First-principles data

Within HSE, the (001) surface of Mn(SeO3)2 (space group P21/c) (ending in half a plane of Mn over O, from the bulk band edges) is found to have an electron affinity χ of 5.9 eV.
Within HSE, the (111) surface of Sr2CaSnTe4 (space group P2/m) (ending in Sr2CaSnTe4 over Sr2CaSnTe4, from the bulk band edges) is found to have an electron affinity χ of 2.3 eV.